Computed values

## SrCa3Mn8O16 (Pm)
DFT-HSE06 results
net magnetization: 0.00 μB per atom

## Mn2Pd9I (P-4m2, tetragonal)
DFT-r2SCAN results
compression modulus: 62 GPa

## MoGe2 (C2/m, monoclinic)
DFT (LDA) results
E_form: -0.17 eV per atom

## CaMgB4 (Cmmm, orthorhombic)
DFT-r2SCAN results
compression modulus: 132 GPa

## IrS2 (P-3m1, trigonal)
DFT-r2SCAN results
E_form: -0.38 eV per atom
measured: IrS2 (Pnma): formation enthalpy = -138 kJ/mol

## CsRbC2O4 (P2_1/c, monoclinic)
r²SCAN+rVV10 results
theoretical electronic band gap: 4.69 eV

## Pb2AcIBrF5 (C2), (021) surface
r²SCAN+rVV10 results
γ_surf: 0.51 J/m2

## Sr3ZrTi2N6 (Pmmn), (001) surface
DFT-r2SCAN results
r2SCAN-calculated energy of nondissociative adsorption of CH4: -0.13 eV